Simulation summary

Within r2SCAN-L, Ta3NbTi2C6 (P3m1) is found to have a DOS within ~0.4 eV of EF of 0.331 states/eV per atom. The (101) surface plane of NiAu₂Zn₃ (P4/mmm, tetragonal) (8.6 Å thick film) was studied in r²SCAN, where its E_surf equals 1.21 J/m².